First-principles data

Q: What does r2SCAN+rVV10//rev-vdW-DF2 give for the decomposition of surface-bound SiClCH2CHCH2 to surface-bound CH2CHCH2 and SiCl on silicon-terminated CoSi2(111) (remark: the same calculation in rev-vdW-DF2 missed its lab check)?
A: The E_a from the adsorbed reactant is 1.23 eV.